Simulation summary

| crystal | case | functional | remark | result |
|---|---|---|---|---|
| amorphous phase of InGaZnO4 (270 K/ps quench) | 24 Ga atoms, pristine, quenched model 6 | LAK on r2SCAN geometries | such values missed their lab check; a learned potential made the glass | ⁷¹Ga C_Q magnitude averaged over all sites 16.5 MHz; mean absolute value of C_Q (eQV_zz/h) for ⁷¹Ga in the 18 GaO4 units 17.4 MHz; mean absolute value of C_Q (eQV_zz/h) for ⁷¹Ga in the 5 GaO5 units 15.7 MHz |
| amorphous SiO2 containing 1.4 free OH per nm² | ligand transfer O* + NbCl5 → O-NbCl4* + Cl*, which hands Cl to a top Si atom (originally bonded to 4 O), 1.45 nm² surface cell | ωB97M-V//r2SCAN+rVV10 | not checked against measurements; one patch of a glass that a learned potential made; the site is in a strained three-membered ring; the surface is metastable, as it has a lower form | adsorption energy of the reactant in the initial state, negative when bound -1.03 eV; reaction energy relative to the separated reactants -1.83 eV |
| single Mo adatom on Sb-substituted Ru(0001) (Sb in 1/4 of the top layer) | - | GGA-PBEsol | the added element's arrangement is assumed | energy change for site exchange with a surface atom -2.663 eV |